Simulation summary

δ′-LiAl3 (space group Pm-3m) by r2SCAN -> crystal density 2.28 g/cm3, signed distance to the hull of all other phases (positive above) 12 meV/atom, atomisation energy per atom 3.17 eV atom⁻¹, D(E_F) 0.30 per eV per atom
HoAsSe (space group Pnma) by r2SCAN+rVV10 -> crystal density 8.12 g/cm3, signed distance to the hull of all other phases (positive above) -63 meV/atom, D(E_F) 0.01 per eV per atom
Ga3BN4 (space group Cm) by r2SCAN+rVV10 -> crystal density 5.80 g/cm3, signed distance to the hull of all other phases (positive above) 259 meV/atom, atomisation energy per atom 4.95 eV atom⁻¹
Tl5Ag4Te4 (space group C2/m) by r2SCAN+rVV10 -> crystal density 8.74 g/cm3, signed distance to the hull of all other phases (positive above) 82 meV/atom, atomisation energy per atom 2.82 eV atom⁻¹, D(E_F) 0.17 per eV per atom
V5C2 (space group P-1) by r2SCAN -> crystal density 5.87 g/cm3, signed distance to the hull of all other phases (positive above) 56 meV/atom, atomisation energy per atom 5.95 eV atom⁻¹, D(E_F) 0.58 per eV per atom
Ba17CdCr12S36 (space group P1) by HSE06 -> crystal density 4.48 g/cm3, signed distance to the hull of all other phases (positive above) 57 meV/atom
MnTeO3 (manganese tellurite) (space group Pnma) by r2SCAN+U -> crystal density 5.83 g/cm3, signed distance to the hull of all other phases (positive above) 38 meV/atom
BaNb2O6 (barium metaniobate) (space group Pbam) by r2SCAN -> crystal density 5.57 g/cm3, signed distance to the hull of all other phases (positive above) -51 meV/atom, atomisation energy per atom 6.67 eV atom⁻¹; vs lab value: BaNb2O6 (orthorhombic): density = 5.44 g/cm³ (298 K)
Sc16Cu32Ga15Ge (space group Im-3m) by r2SCAN -> crystal density 6.98 g/cm3, signed distance to the hull of all other phases (positive above) 30 meV/atom, atomisation energy per atom 4.08 eV atom⁻¹, D(E_F) 0.36 per eV per atom
Ag4SnP10 (space group R3m) by r2SCAN -> crystal density 4.71 g/cm3, signed distance to the hull of all other phases (positive above) 5 meV/atom, atomisation energy per atom 3.31 eV atom⁻¹, D(E_F) 0.02 per eV per atom
ZnIn2SnO6 (space group R3) by r2SCAN -> crystal density 7.02 g/cm3, signed distance to the hull of all other phases (positive above) 40 meV/atom, atomisation energy per atom 4.40 eV atom⁻¹
Bi2NiMnO6 (bismuth nickel manganese oxide) (space group P21/c) by r2SCAN+U -> crystal density 8.99 g/cm3, signed distance to the hull of all other phases (positive above) 19 meV/atom